monoclinic Zr5AlSn2 (space group No. 15), neutral Al vacancy, supercell size: 32 atoms by DFT-PBEsol => N(E) within ~0.4 eV of E_F 1.077 states/eV per atom
YCuIn5 (space group P4/mmm), neutral In-on-Cu antisite, 28-atom cell by HSEsol => N(E) within ~0.4 eV of E_F 0.320 states/eV per atom
cubic TiCu3S4 (space group No. 215) by DFT-HSE06 => N(E) within ~0.4 eV of E_F 0.615 states/eV per atom
rhombohedral Hf2GaC (space group No. 166), neutral Ga vacancy, supercell size: 28 atoms by DFT-r2SCAN => N(E) within ~0.4 eV of E_F 0.334 states/eV per atom
monoclinic La6Ru2Zn (space group No. 12), Zn-site Ga, substitution level 1/4 by DFT-HSE06 => N(E) within ~0.4 eV of E_F 0.812 states/eV per atom
cubic Na (space group No. 229), substitutional Bi dopant, substitution level 1/32 by DFT-r2SCAN (remark: doubtful: the k-mesh, or the interpolation on it, may be too coarse) => N(E) within ~0.4 eV of E_F 0.468 states/eV per atom
triclinic Y6BiP2Te3 (space group No. 2) by r2SCAN+SOC => N(E) within ~0.4 eV of E_F 0.324 states/eV per atom
orthorhombic Ag2HgSnSe2Te2 (space group No. 42), Sn-site Ga, substitution level 1/4 by DFT-PBEsol => N(E) within ~0.4 eV of E_F 0.241 states/eV per atom
cubic TiTaMoRu (space group No. 216), neutral Ta on the Ti site, supercell size: 32 atoms by SG4 => N(E) within ~0.4 eV of E_F 0.635 states/eV per atom
rhombohedral AuSn2Sb (space group No. 166), neutral interstitial H atom, supercell size: 28 atoms by r2SCAN+SOC => N(E) within ~0.4 eV of E_F 0.398 states/eV per atom
TiMo5PtAl (space group Pmm2), neutral Mo-on-Pt antisite, 32-atom cell by DFT-HSE06 => N(E) within ~0.4 eV of E_F 0.692 states/eV per atom
trigonal TiPt4Se8Te2 (space group No. 156) by r2SCAN-L => N(E) within ~0.4 eV of E_F 0.325 states/eV per atom, degree of spin polarisation around E_F 9.38 %, max. atomic spin moment m_s 0.122 μ_B